At the SOGGA level, SrCa2Zn2 (Cmmm) shows a formation energy of -0.13 eV/atom.
According to r²SCAN+rVV10+SOC, Ti3Pt2PdZn2Al (Amm2) (remark: doubtful: it includes the strain energy of another functional's geometry) has a formation energy of -0.76 eV/atom.
At the PET-OMat-S (machine-learned potential) level, Ag4CsRbP2 (I-4m2, no. 119) shows a formation energy of -0.21 eV/atom.
According to rev-vdW-DF2, W3TiB4 (Pmm2, no. 25) (remark: doubtful: it includes the strain energy of another functional's geometry) has a formation energy of -0.60 eV/atom.